| compound | system | functional | remark | contact hyperfine parameter for O-17 [MHz] | ¹⁷O hyperfine coupling A<sub>xx</sub> (smallest-magnitude principal value) [MHz] | ¹⁷O hyperfine principal value (intermediate in magnitude) [MHz] | ¹⁷O hyperfine coupling A<sub>zz</sub> (largest-magnitude principal value) [MHz] |
|---|---|---|---|---|---|---|---|
| amorphous InGaZnO<sub>4</sub> generated with a cooling rate of 270 K/ps | O atom (neighbours Ga at 1.91 Å (which has 4 O), Ga at 1.91 Å (3 O), Zn at 2.06 Å (4 O), In at 2.39 Å (6 O); 3.64 Å from the defect) at an O vacancy holding one H (charge 0; as H on metal; the missing O was bonded to 1 In, 1 Ga and 2 Zn; nearest metals Ga at 1.8 Å, Zn at 2.1 Å, In at 2.4 Å, Zn at 2.6 Å and Ga at 2.6 Å) | LAK on r2SCAN geometries | not checked against measurements; a learned potential made the glass; this form is never the stable one in HSE06 | -32.9 | -22.8 | -23.1 | -52.8 |